compound, case, theory, ∫(ρ↑ − ρ↓) dV over the atom's Voronoi cell [electrons]
monoclinic hafnium(IV) oxide, "La_Hf-H_i pair, charge +1, spin 1/2, about C1 symmetry, nucleus: Hf with 7 O at 2.02 to 2.28 Å, 3.91 Å from the atom with the most spin", DD-PBE0 on HSE06 geometries, 0.005